formula; symmetry; system; functional; density of states within about 0.2 eV of the Fermi energy [states/eV per atom]; average v_F [10⁵ m/s]
cubic YbZn; Pm-3m; constrained to the YbPt lattice; MS0; 0.395; 7.888